DFT results

LDA predicts that ZrTi2Pt2NiGe3 in Cm (remark: doubtful: it includes the strain energy of another functional's geometry) has an energy of mixing from Ti3Pt2NiGe3 and Zr3Pt2NiGe3 in the Imm2 structure of 14.90 meV/atom.